DFT results

Q: What does HSE06 give for NbRu5Al4 in P4/mmm?
A: The elastic stiffness c33 is 411.1 GPa, the elastic stiffness c44 is 113.2 GPa, the ν (Hill average) is 0.269, the polycrystalline longitudinal elastic wave velocity vl is 6.832 km s⁻¹, the polycrystalline shear wave velocity is 3.841 km s⁻¹ and the Debye characteristic temperature from elastic data is 531.8 K.